Crystal, Space group, System, Functional, Remark, Result
pristine Ru(0001), -, "reaction Hf(NMe2)4 → C8H23HfN4* + H* (by C-H scission; Hf(NMe2)4 = tetrakis(dimethylamido)hafnium) at a full inhibitor layer of diethyl sulfide (bound by Et2S → C2H5S* + C2H5*; 2.5 per nm²), in-plane cell area 1.57 nm²", r2SCAN+rVV10, "the inhibitors move aside, over an unknown barrier", C–H distance of the forming or breaking bond in the activated complex 1.59 Å; H–Ru distance of the forming or breaking bond in the activated complex 1.71 Å; C–Ru distance of the forming or breaking bond in the activated complex 2.35 Å
Au, -, "diffusion of interstitial O, path: the lowest for long-range travel", RPBE, the same calculation in PBEsol missed its lab check, "lowest principal value of the elastic dipole difference, saddle point minus orientation-averaged ground state (positive = expansive) -0.9 eV; ΔP_2 (ΔP_1 ≤ ΔP_2 ≤ ΔP_3), principal values of the saddle-point elastic dipole minus the orientation-averaged ground-state dipole, positive = expansive -0.3 eV; maximum eigenvalue of the elastic dipole difference P_saddle − ⟨P_gs⟩, with ⟨ ⟩ the average over orientations (positive = expansive) -0.3 eV"
4H-SiC, No. 186, "substitutional B impurity at the Si site (B_Si), 4H polytype, charge 0, spin 1/2, on the hexagonal site of Si, about Cs symmetry, nucleus: Si with 4 C at 1.86 to 1.89 Å, 1.86 Å from the atom with the most spin", r2SCAN on HSE06 geometries, -, local spin population from Voronoi analysis 0.003 electrons
intermediate of the gas-phase silylation Rh(C2H4)2Cp + SiH4 → Rh(C2H4)2(SiH3) + CpH, -, "singlet state, reacting bonds present: old Rh–C and new Rh–Si only", ωB97X-D3(BJ), -, "S_rel (298 K, 1 bar, separated reactants as zero) -141.8 J/(mol K); Rh–H bond length (additional bond between the reactants) 1.53 Å; Rh-H Mayer bond order (extra bond between the reactants) 0.77; net Hirshfeld charge on the first reactant moiety 0.15 e"
gas-phase reaction Co(dmap)3 + H2O → Co(OH)(dmap)2 + Hdmap, -, dmap: 1-dimethylamino-2-propoxo, ωB97M-V//PBE0-D3(BJ), not checked against measurements; a ground state's spin is unsure; the barrier from the reactants' complex may be much higher, "enthalpy of activation at 298 K (one step, relative to separated reactants) 19.7 kJ/mol; ΔG^‡ at 298 K, 1 bar for one step, referenced to isolated reactants 66 kJ/mol; ΔG^‡ at 500 K, 1 bar for one step, referenced to isolated reactants 98 kJ/mol; ΔG^‡ at 700 K, 1 bar for one step, referenced to isolated reactants 130 kJ/mol"
Si, -, "substitutional C next to an interstitial C atom (C_Si–C_i), charge 0, spin 1, about D2d symmetry, nucleus: Si with 4 Si at 2.35 to 2.36 Å, 7.22 Å from the atom with the most spin, mean of 8 alike", PBEsol on HSE06 geometries, -, local spin population from Voronoi analysis 0.010 electrons
solid Zn4(dmae)4(Me)4, -, "molecular solid crystallizing in P42/n, primitive cell containing 2 formula units", rev-vdW-DF2, -, average length of the Zn–O bonds 1.996 Å; average length of the Zn–C bonds 1.975 Å; average length of the Zn–N bonds 2.245 Å; min. intermol. H-H dist. 2.15 Å; closest intermolecular C···H contact 3.07 Å; min. intermol. C-C dist. 3.88 Å
low-density a-InGaZnO4 (ρ = 5.53 g/cm³), -, "In atom (with a share of the trapped electrons; neighbours O at 2.15, 2.17, 2.18 and 2.52 Å; nearest metal In at 2.77 Å; 2.07 Å from the defect) at an O vacancy holding one H (charge -1; as H on metal; the missing O was bonded to 2 In and 1 Ga; nearest metals In at 1.4 Å, In at 2.1 Å, Ga at 2.7 Å, Ga at 3.2 Å and Zn at 3.2 Å)", LAK ΔSCF on r2SCAN geometries, "not checked against measurements; a learned potential made the glass; it may ionize in a larger cell; metals trap two of the electrons, and in HSE06 such forms are almost never as stable as charge +1; without the cell's charged background, about 0.2 eV higher per unit of positive charge", ΔBE(In 3d) relative to the In mean in the defect-free film -0.55 eV
gas-phase dissociative electron attachment e⁻ + TiCpH2 → TiH2 + Cp⁻, -, -, r2SCAN-D4//ωB97X-D3(BJ), not checked against measurements, reaction threshold energy from thermochemistry at 0 K 2.33 eV
cubic B1 N1, No. 216, "coherent twin interface on the (111) plane, rotation twin", DFT (r2SCAN), not checked against measurements, planar fault energy 93.8 mJ/m²; unrelaxed fault energy 101 mJ/m²
"TiO2:Pb (α-PbO2 structure, 1 Pb_Ti and 1 V_O in the 8-f.u. cell)", -, "fully optimized lattice, most stable atomic arrangement found", DFT-LDA, the same calculation in r2SCAN+rVV10 missed its lab check; the rutile cell is partly reconstructed; the α-PbO2-type cell is partly reconstructed; these methods wrongly put other TiO2 phases below rutile; the α-PbO2-type cell's phonons weren't tested, E_rel (rutile reference) -62.1 meV per formula unit
cubic Co1 Si1, No. 198, "oxygen trapped by the cobalt vacancy, O coordinated by 2 Si and 1 Co, vacancy formation energy included, O from H2O releasing H2, removed Co referenced to elemental Co", PBEsol on rescaled r2SCAN geometries, not checked against measurements, solution energy E_sol excluding zero-point energy 3.69 eV; solution energy E_sol with r²SCAN ZPE 3.48 eV